With r2SCAN, we obtain for a Ga atom (with a share of the trapped electrons; neighbours O at 1.86, 1.88 and 1.96 Å; nearest metal Ga at 2.46 Å; 1.48 Å from the defect) at an O vacancy (charge 0; the missing O was bonded to 3 Ga; nearest metals Ga at 1.5 Å, Ga at 1.9 Å, Ga at 2.2 Å, Ga at 3.1 Å and Zn at 3.4 Å) in Ga-Zn-O in the amorphous phase (Ga:Zn at. ratio 2:1) (remark: not checked against measurements; a learned potential made the glass; includes a lasting rearrangement of the glass; with the core hole its sign may differ) an initial-state Ga 1s binding-energy shift (relative to its element's mean in the defect-free film) of 0.02 eV and an initial-state Ga 1s binding-energy shift (relative to the same atom without the defect) of -0.14 eV.

With r²SCAN+rVV10, we obtain for Ag(111)-supported In4 cluster (unreacted with the surface) (remark: this method missed its lab check; a larger cell may hold a lower, longer shape) an energy of the heaped or upright form less the flat-lying form of 0.73 eV.

Calculations on an In atom (bonded to 5 O and 1 H; to 6 O without the defect; 2.34 Å from the defect) at an O vacancy holding one H (charge +1; as H on metal; the missing O was bonded to 1 In and 3 Zn; nearest metals Zn at 1.8 Å, Zn at 2.0 Å, In at 2.4 Å, Zn at 2.5 Å and Zn at 3.0 Å) in amorphous In-Zn oxide (In:Zn = 1:3) with LAK on r²SCAN geometries (remark: such values missed their lab check, which had only other elements; a learned potential made the glass) yield a quadrupole coupling C_Q of ¹¹⁵In of 182 MHz.

With LAK on r²SCAN geometries, we obtain for a Zn atom (bonded to 3 O; to 4 O without the defect; 1.58 Å from the defect) at an O vacancy (charge 0; the missing O was bonded to 2 Ga and 2 Zn; nearest metals Ga at 1.5 Å, Zn at 1.6 Å, Zn at 2.3 Å, Ga at 2.7 Å and Ga at 3.5 Å) in amorphous 1:3:6 indium-gallium-zinc oxide (remark: such values missed their lab check; a learned potential made the glass) a quadrupole coupling C_Q of ⁶⁷Zn of 22.9 MHz.

Calculations on the reaction AlH(CH3)2* → Al(CH3)2* + H* on Al/Ni-terminated NiAl(110) precovered with 1.2 iPr-amd per nm² (1.64 nm² cell, iPr-amd: N,N'-diisopropylacetamidinate) with r²SCAN+rVV10//rev-vdW-DF2 (remark: the same calculation in rev-vdW-DF2 missed its lab check on clean surfaces' barriers; the clean surface's cell may differ in width) yield an energy of the transition state less that on the clean surface, both relative to the gas of 0.11 eV.

Calculations on the reaction Zr(CH3)(Cp)* → Zr(Cp)* + CH3* on Al-terminated D023-ZrAl3(110) with r²SCAN+rVV10//rev-vdW-DF2 (remark: the same calculation in rev-vdW-DF2 missed its lab check) yield an activation barrier from the adsorbed reactant of 0.58 eV.

Calculations on a Pb-for-Ga substitution (Pb_{Ga}) in gallium(III) nitride (charge -1, no free-carrier scattering, averaged over directions) with PBEsol (partly with r²SCAN force constants) + T-matrix and Boltzmann transport (remark: the same calculation in r2SCAN missed its lab check on dopants that give free carriers; the defect's scattering is probably a little low) yield a threshold defect concentration (lowering the lattice thermal conductivity at 300 K by 10%) of 1.6e+18 cm⁻³ and a threshold defect concentration (lowering the lattice thermal conductivity at 300 K by 50%) of 3.6e+19 cm⁻³.

Calculations on interstitial C next to a vacancy of Al in Al8Mo3 (C2/m) (vacancy on the 4i Al site whose nearest neighbor is Mo at 2.55 Å, cell with β = 101°) with PBEsol (remark: not checked against measurements) yield a formation energy relative to that of C's most stable site (extreme Al-rich limit, where a native defect costs no energy) of 1.17 eV, a formation energy relative to that of C's most stable site (extreme Mo-rich limit, where a native defect costs no energy) of 0.26 eV and a formation energy relative to that of C's most stable site (chemical potentials midway between their two extremes) of 0.72 eV.

With HSE06, we obtain for a Co-for-Sn substitution (Co_{Sn}) in rutile stannic oxide (P4₂/mnm, no. 136) (net spin 3 μB at charge 0 and 4 μB at charge -1, in a metastable form at charge 0) (remark: a lower electronic state was found; such barriers missed their lab check, and real ones can be far lower) a classical capture barrier from the configuration-coordinate curves (electron capture at charge 0) of 0.22 eV, a Marcus capture barrier (electron capture at charge 0) of 0.39 eV and a Marcus capture barrier (hole capture at charge -1) of 0.00 eV.

With HSE06, we obtain for an O vacancy near the interface of orthorhombic HfO₂(100) on amorphous Al₂O₃ (2.8 Å into the orthorhombic HfO2 from interface 2, at a site bonded to 4 Hf) (remark: one site in one model; this method missed its lab check) an effective correlation energy U (charge 0) of 1.64 eV and an effective correlation energy U (charge -1) of 0.24 eV.

Calculations on the aqueous conversion of [Co(H2PO4)2(H2O)4]⁺ (octahedral, singlet, ligand bound by 2 phosphoryl O, protonated at phosphoryl O ×4) to [Co(H2PO4)(H3PO4)(OH)(H2O)2]⁺ (trigonal bipyramidal, quintet, ligand bound by 2 phosphoryl O, protonated at phosphoryl O ×5) (balanced by liquid water; ligand, in any protonation state: phosphate) with ωB97M-V/SMD//B3LYP-D4 with no outer waters (remark: not checked against measurements) yield a standard Gibbs energy change at 25 °C of 49.1 kJ/mol.

With PBEsol on HSE06 geometries, we obtain for a Ge-for-Al substitution next to a C-for-O substitution (Ge_{Al}–C_{O}) in corundum (aluminium oxide) (charge 0, spin 1/2, about C1 symmetry, nucleus: Al with 5 O at 1.85 to 2.03 Å and 1 C at 2.00 Å, 2.0 Å from the atom with the most spin) (remark: the isotropic part lacks core polarization) an isotropic ²⁷Al hyperfine coupling a of 26.9 MHz and an axial ²⁷Al hyperfine coupling b (A∥ = a + 2b) of 4.45 MHz.

Calculations on SiGe etching by aqueous OH⁻ plus N(CH₃)₄⁺ (cluster Ge(SiH₃)₂(OH)-SiH₃, Ge-Si bond broken) (3 further explicit waters, etchant at 1 mol/L, its parts already together, associative path) with LC-ωPBE-D3(BJ)/SMD//B3LYP-D4 (remark: this method missed its lab check; ωB97M-V's barriers for Ge and SiGe are far above those from measured etch rates) yield a Gibbs energy barrier at 25 °C (largest rise from the reactants or any minimum reached first) of 95.2 kJ/mol and a log10 of the Eyring rate per bond in s⁻¹ (25 °C, 1 mol/L of preassociated etchant) of -3.9.

With PBEsol on HSE06 geometries, we obtain for a Sn-for-Zn substitution next to an Ag-for-Zn substitution (Sn_{Zn}–Ag_{Zn}) in zinc(II) oxide (charge +2, spin 1/2, about C1 symmetry, nucleus: Zn with 4 O at 1.96 to 1.98 Å, 3.47 Å from the atom with the most spin) a net spin on the atom (in its Voronoi cell) of 0.010 electrons.

Calculations on gaseous Ir(C5Me5)(C2H4) (name: (ethylene)(pentamethylcyclopentadienyl)iridium) with binary-encounter-Bethe (BEB) theory on G0W0 levels//ωB97X-D3(BJ) (remark: not checked against measurements) yield a total electron-impact ionization cross section at 50 eV of 40.7 Å², a total electron-impact ionization cross section at 70 eV of 42.2 Å², a total electron-impact ionization cross section at 100 eV of 40.5 Å², a total electron-impact ionization cross section at 200 eV of 31.6 Å², a total electron-impact ionization cross section at 500 eV of 18.3 Å² and a total electron-impact ionization cross section at 1000 eV of 11.1 Å².

With r2SCAN, we obtain for an O atom (bonded to 3 In; 2.76 Å from the defect) at an O vacancy (charge +2; the missing O was bonded to 4 In; nearest metals In at 2.2 Å, In at 2.4 Å, In at 2.5 Å, In at 2.7 Å and In at 3.6 Å) in amorphous 4:1:1 indium-gallium-zinc oxide (remark: such values missed their lab check; a learned potential made the glass) a quadrupole coupling C_Q of ¹⁷O of 3.94 MHz and a field-gradient asymmetry η of 0.37.

Calculations on a Ga atom (bonded to 4 O; 3.63 Å from the defect) at an O vacancy with one H 2.3 Å away (charge -1; as H on metal; the missing O was bonded to 1 In and 2 Ga; the metals nearest to the vacant site are Ga at 1.5 Å, Zn at 1.6 Å, Zn at 2.3 Å, Ga at 2.5 Å and Ga at 3.0 Å) in amorphous InGaZnO4 with r2SCAN (remark: such values missed their lab check; a learned potential made the glass; metals trap two of the electrons, and in HSE06 such forms are almost never as stable as charge +1) yield a quadrupole coupling C_Q of ⁷¹Ga of 16.2 MHz and a field-gradient asymmetry η of 0.57.

Calculations on Pd diffusion in fcc Ir (bulk) with r2SCAN (remark: this method missed its lab check) yield a migration barrier of the pair of substitutional Pd and a vacancy on Ir sites of 2.60 eV.

Calculations on the recoil ejection of O from the surface of bare bixbyite Y2O3(111) (kick along the outward normal to the O atom, which has 4 O-Y bonds to the surface and lies 1.36 Å below the highest atom, 1.94 nm² cell at 0 K) with r²SCAN molecular dynamics (remark: not checked against measurements) yield a threshold recoil energy of 10.7 eV and a ratio of the threshold recoil energy to the frozen-atom removal energy of 1.12.

With LDA, we obtain for scandium-doped HfO₂ in the polar Pca2_1 phase, Sc on 6.25% of cation sites with compensating V_O on 1.56% of O sites ((111) film at 0% biaxial strain, one quasi-random Hf30Sc2O63 cell, uniform polarization reversal with the polar and spacer layers swapping roles) (remark: not checked against measurements) a switching barrier of 63.7 meV per formula unit, an energy of the reversed state relative to the start, with the dopants left in place of 13.9 meV per formula unit and a spontaneous polarization (half the charge switched along c) of 53.0 μC/cm².

With DD-PBE0 on HSE06 geometries, we obtain for a Ti-for-Mg substitution next to a Ga-for-Mg substitution (Ti_{Mg}–Ga_{Mg}) in magnesia (charge -1, spin 1, about C2v symmetry, nucleus: O with 4 Mg at 1.90 to 2.11 Å and 1 Ti at 2.16 Å, 2.16 Å from the atom with the most spin, mean of 2 alike) an isotropic ¹⁷O hyperfine coupling a of 0.34 MHz, an axial ¹⁷O hyperfine coupling b (A∥ = a + 2b) of -2.29 MHz, a quadrupole coupling eQVzz/h of ¹⁷O of 2.12 MHz and a net spin on the atom (in its Voronoi cell) of 0.043 electrons.

Calculations on the reaction Ni(tmeda)Cl2(g) + 2/7 O2(g) → Ni(s) + 6/7 tmeda(g) + 2/7 HCN(g) + 4/7 CO(g) + 2 HCl(g) (tmeda: tetramethylethylenediamine) with RPBE//rev-vdW-DF2 (remark: this method missed its lab check, putting depositions too far uphill) yield an electronic reaction energy of 0.42 eV, a reaction free energy with each gas at 1 bar (200 °C) of -1.79 eV, a reaction free energy with each gas at 1 bar (300 °C) of -2.18 eV and a reaction free energy with each gas at 1 bar (400 °C) of -2.57 eV.

Calculations on orthorhombic Pmc2₁ MgZnO₂ with Si at 1.3×10²¹ cm⁻³ on 6.25% of Mg sites (ordered alloy, periodic array of neutral dopants, at the undoped r2SCAN lattice, no spin-orbit coupling) with r2SCAN (remark: the same calculation in HSE06 missed its lab check) yield a theoretical change in the band gap (undoped host with as many electrons in jellium) of -0.061 eV, a rise of the absorption edge (undoped host with as many electrons in jellium) of 1.540 eV, an optical effective mass (undoped host with as many electrons in jellium) of 0.599 m_e and a unscreened plasma energy (undoped host with as many electrons in jellium) of 2.47 eV.

With transition-state theory with Eckart tunneling on ωB97M-V//ωB97X-D3(BJ), we obtain for the protolytic elimination of HCl from SiHCl₂I + HI to form SiHClI₂ in the gas phase (remark: this method missed its lab check on rates) a log10 of the rate constant in cm³ molecule⁻¹ s⁻¹ (100 °C, high-pressure limit) of -37.1, a log10 of the rate constant in cm³ molecule⁻¹ s⁻¹ (200 °C, high-pressure limit) of -32.1, a log10 of the rate constant in cm³ molecule⁻¹ s⁻¹ (300 °C, high-pressure limit) of -28.8 and a log10 of the rate constant in cm³ molecule⁻¹ s⁻¹ (400 °C, high-pressure limit) of -26.4.

With PBE0-D3(BJ)/SMD//B3LYP-D4, we obtain for the aqueous cleavage of the Si-N bond of Si(SiH3)3-NHSiH3 (a cluster model of silicon-rich nitride) by acid hydrolysis with H3O⁺ (3 further explicit waters, etchant at 1 mol/L, associative path) (remark: this method missed its lab check; the change with temperature is unreliable; rough, as its top isn't a saddle; ωB97M-V's Si-N barriers are far below those from measured etch rates) a log10 of the Eyring rate per bond in s⁻¹ (80 °C, 1 mol/L of etchant) of 4.7 and a log10 of the Eyring rate per bond in s⁻¹ (160 °C, 1 mol/L of etchant) of 4.8.

With G0W0@ωB97X-D3(BJ)//ωB97X-D3(BJ), we obtain for gaseous AsH2(iPr) (name: isopropylarsine) a binding energy of occupied level 1 (counted from the highest, with levels of like energy grouped) of 9.4 eV, a binding energy of occupied level 2 (counted from the highest, with levels of like energy grouped) of 11.1 eV, a binding energy of occupied level 3 (counted from the highest, with levels of like energy grouped) of 12.2 eV, a binding energy of occupied level 4 (counted from the highest, with levels of like energy grouped) of 12.5 eV, a binding energy of occupied level 5 (counted from the highest, with levels of like energy grouped) of 12.8 eV and a binding energy of occupied level 6 (counted from the highest, with levels of like energy grouped) of 13.9 eV.

With r2SCAN, we obtain for an O atom (bonded to 1 In, 1 Ga and 1 Zn; 3.25 Å from the defect) at interstitial H (charge -1; as a hydroxyl; nearest metals Ga at 2.3 Å, Ga at 2.4 Å, In at 2.5 Å, Ga at 2.6 Å and In at 2.9 Å) in amorphous 1:2:1 indium-gallium-zinc oxide (remark: not checked against measurements; a learned potential made the glass; metals trap two of the electrons, and in HSE06 such forms are almost never as stable as charge +1; includes a lasting rearrangement of the glass; without the cell's charged background, about 0.2 eV higher per unit of positive charge; with the core hole its sign may differ) an initial-state O 1s binding-energy shift (relative to its element's mean in the defect-free film) of -0.17 eV and an initial-state O 1s binding-energy shift (relative to the same atom without the defect) of -0.30 eV.

With binary-encounter-Bethe (BEB) theory on G0W0 levels//ωB97X-D3(BJ), we obtain for gaseous Te(NH2)2 (name: diamidotellurium) (remark: not checked against measurements) an electron-impact ionization rate coefficient (Maxwellian electrons, kT = 2 eV) of 8.3e-16 m³/s, an electron-impact ionization rate coefficient (Maxwellian electrons, kT = 3 eV) of 4.8e-15 m³/s, an electron-impact ionization rate coefficient (Maxwellian electrons, kT = 5 eV) of 2.4e-14 m³/s and an electron-impact ionization rate coefficient (Maxwellian electrons, kT = 10 eV) of 9.7e-14 m³/s.

Calculations on a Cl-for-C substitution next to a Be-for-Si substitution (Cl_{C}–Be_{Si}) in 4H-silicon carbide (4H polytype, charge -1, on the Si site with 4 C at 1.88 to 1.89 Å and the C site with 4 Si at 1.88 to 1.90 Å, atom: Be with 3 C at 1.81 Å and 1 Cl at 2.22 Å, part of the defect) with HSE06 ΔSCF on r²SCAN geometries (remark: such values missed their lab check, which had only other elements) yield a core-level Be 1s binding-energy shift (relative to Be on Si's site at charge -2) of 1.18 eV.

With HSE06 on r²SCAN geometries, we obtain for an O atom (bonded to 4 In; 3.02 Å from the defect) at an O vacancy holding one H (charge +1; as H on metal; the missing O was bonded to 4 In; nearest metals In at 2.1 Å, In at 2.2 Å, In at 2.2 Å, In at 2.4 Å and In at 3.8 Å) in amorphous In-Zn oxide (In:Zn = 5:1) (remark: such values missed their lab check; a learned potential made the glass; includes a lasting rearrangement of the glass) a quadrupole coupling C_Q of ¹⁷O of 2.38 MHz.

With rev-vdW-DF2 with HSE06 band edges, we obtain for a Sc-for-Zn substitution (Sc_{Zn}) in zinc-blende ZnS (with the pure elements as reservoirs) (remark: not checked against measurements) a formation energy with Fermi level in mid gap of -1.65 eV and a most stable charge with Fermi level in mid gap of 1 e.

With r²SCAN+rVV10, we obtain for the reaction Hf(N2H4)2* + 4 F* → Hf vacancy + HfF4(N2H4)2(g) at a top Hf atom (originally bonded to 6 F; already out on the surface, 6.3 Å from its lattice site) on fluorinated (1̄11) surface of monoclinic HfO₂ with 18.3 F atoms per nm² (in a rebuilt form of the surface, 1.31 nm² cell) (remark: not checked against measurements; the surface has many rebuilt forms, and lower ones may exist; the surface is metastable, as it has a lower form) a desorption energy of the etch product of 3.75 eV.